Measurements on unstrained InN (zincblende, F-43m) find a band gap of 0.61 eV (direct). With SCAN0, we obtain for zinc-blende InN ((001)-plane biaxial strain: -1.6%) a computed lowest direct band-gap energy E_dir of 1.419 eV.
With B3PW91, we obtain for ordered BeSe₀.₅Te₀.₅ (I-42d, No. 122) ((100)-plane biaxial strain: +2.25%) a computed lowest direct band-gap energy E_dir of 3.489 eV.